DFT results

We ran DLPNO-CCSD(T)/CBS//B3LYP-D4 plus ωB97M-V/SMD solvation on the aqueous cleavage of the Si-C bond of Si(CH3)3-CH3 (a cluster model of a low-k organosilicate) by water (3 further explicit waters, in pure water, dissociative path) (remark: this method missed its lab check; the change with temperature is unreliable) and found that its log₁₀(k$_{TST}$/s⁻¹) per bond (pure H₂O, 80 °C) is -22.6 and its log₁₀(k$_{TST}$/s⁻¹) per bond (pure H₂O, 160 °C) is -17.3.

We ran r2SCAN on a TaAl$_3$(100) slab [I4/mmm] (D022 structure, 15.3 Å slab, relaxed in the 1×1 cell, cut between atomic planes 1.92 Å apart, with Ta and Al outermost on both sides, for the Ta atom 1.93 Å below the outermost atom) and found that its vertical shift from the bulk lattice site (positive towards the vacuum) is 0.00 Å, its in-plane displacement from the bulk position is 0.00 Å, its Bader effective charge Q is -1.45 e and its minimum Ta-Al distance is 2.704 Å.

When a freestanding [110]-oriented nanowire, 1.03 nm in diameter, of Ag [Fm$\bar{3}$m] (14-atom repeat unit, axial transport at 300 K) is calculated with PBEsol + non-self-consistent spin-orbit coupling on rescaled r2SCAN geometries (remark: not checked against measurements), the Sharvin conductance at a Fermi-level offset of -0.2 eV is 9.85 G₀, the Sharvin conductance at a Fermi-level offset of -0.1 eV is 9.95 G₀, the Sharvin conductance at a Fermi-level offset of +0.1 eV is 9.91 G₀ and the Sharvin conductance at a Fermi-level offset of +0.2 eV is 10.2 G₀.

When the reaction Si-H + H2O → Si-OH + H2 of one molecule with one Si-H bond in a-Si:H (10% H, H$_{12}$Si$_{108}$ cell) (at one 1.5 Å bond picked for a low transition state, with the attacked Si bonded to H at 1.50, Si at 2.32, Si at 2.37 and Si at 2.38 Å, and the leaving H to 1 Si) is calculated with PBE0-D3(BJ) on r2SCAN+rVV10 geometries (remark: not checked against measurements; a learned potential made the glass; other bonds change too; some cells of the glass have a lower form), the initial-state energy (molecule next to the bond) referenced to the free gas and the bare glass is -0.62 eV.

When a surface Mo atom (bonded to 10 Mo, and to 2 O of the adsorbate; 0.1 Å above the adsorbate-free surface's top heavy atom) beside intact adsorbed hexafluoroacetylacetone (enol) on adsorbate-free Mo(110) (coverage = 0.89/nm2) is calculated with r2SCAN on r2SCAN+rVV10 geometries, the Bader charge on Mo in the ground state is 0.37 e and the Mo Bader charge (core-hole state, incl. hole charge) is -0.05 e.

We ran harmonic transition-state theory on rev-vdW-DF2 on the reaction AlH2I* → AlHI* + H* on Al-terminated γ-TiAl(110) (remark: this method missed its lab check on barriers; a bond is so stretched that an adsorbate may be little more than its pieces) and found that its log10(k$_f$/s⁻¹) at 200 °C is 11.6, its log10(k$_f$/s⁻¹) at 300 °C is 11.8 and its log10(k$_f$/s⁻¹) at 400 °C is 11.9.

When the Al–Cl scission step Al(C5H7O2)Cl* → Al(C5H7O2)* + Cl* (C5H7O2 = acetylacetonate) on Al/Sc-terminated Al$_3$Sc(111) (acac: acetylacetonate) is calculated with optB88-vdW//rev-vdW-DF2 (remark: this method puts whole depositions too far uphill), the surface reaction energy ΔE, each adsorbate in its own cell is 0.18 eV.

We ran PBEsol on r2SCAN geometries on Au$_{i}$ diffusion in Mo$_2$N [I4$_1$/amd] (remark: not checked against measurements; the host's order may not be its lowest; the perfect host can distort, which makes this less sure; a lower, rearranged form of the interstitial may be missing; the whole cell distorts, so it may depend on the cell's size) and found that its activation energy for migration within the (001) plane is 2.16 eV, its migration barrier in all three dimensions is 2.23 eV and its formation energy of the highest transition state for Au migration, referenced to bulk Au is 7.83 eV.

We ran DD-PBE0 on HSE06 geometries on scandium at a substitutional site (Sc$_{Si}$) in diamond cubic Si (charge 0, spin 1/2, about Cs symmetry, nucleus: Sc with 4 Si at 2.61 to 2.67 Å, part of the defect, 2.67 Å from the atom with the most spin) (remark: transition-metal guests' couplings missed their lab check; sensitive to the k-mesh; rough, as it's sensitive to the k-mesh) and found that its ⁴⁵Sc isotropic hfc constant is 17.4 MHz and its anisotropic hyperfine constant b of ⁴⁵Sc (A∥ = a + 2b) is 20.5 MHz.

When the gas-phase reaction Fe(CO)4(N2) → Fe(CO)4 + N2 is calculated with r2SCAN-D4//PBE0-D3(BJ) (remark: this method missed its lab check; a ground state's spin is unsure), the bond dissociation enthalpy at 298 K is 72.4 kJ mol⁻¹.

When an O atom (bonded to 2 In and 1 Ga; to 3 In and 1 Ga without the defect; 2.14 Å from the defect) at an O vacancy (charge +2; the missing O was bonded to 1 Ga and 3 Zn; nearest metals Ga at 2.1 Å, Zn at 2.2 Å, Zn at 2.3 Å, Zn at 2.7 Å and Zn at 3.2 Å) in In-Ga-Zn oxide (amorphous, 2:1:2 metal atomic ratio) is calculated with LAK on r2SCAN geometries (remark: such values missed their lab check; a learned potential made the glass; includes a lasting rearrangement of the glass; the sign means little, as η is near 1), the NQCC C_Q for ¹⁷O is -4.28 MHz.

We ran r2SCAN on an In atom (bonded to 6 O; 3.50 Å from the defect) at interstitial H (charge -1; as H on metal; nearest metals Ga at 1.8 Å, In at 1.9 Å, Ga at 2.8 Å, In at 3.1 Å and In at 3.3 Å) in In-Ga-Zn oxide (amorphous, 2:2:1 metal atomic ratio) (remark: not checked against measurements; a learned potential made the glass; usually not the lowest form at this charge; without the cell's charged background, about 0.2 eV higher per unit of positive charge; with the core hole its sign may differ) and found that its ΔE$_B$(In 1s, initial state) with respect to the pristine-film In average is -0.28 eV and its initial-state In 1s core-level binding energy shift relative to the same atom in the defect-free structure is -0.15 eV.